Calculations on an In atom (bonded to 6 O at 2.09 to 2.63 Å) in a-InGaZnO4 cooled at a rate of 3 × 10¹² K/s (defect-free, melt-quenched sample 8) with HSE06 on r²SCAN geometries (remark: such values missed their lab check, which had only other elements; a learned potential made the glass) yield a quadrupole coupling constant C_Q of ¹¹⁵In of -259 MHz.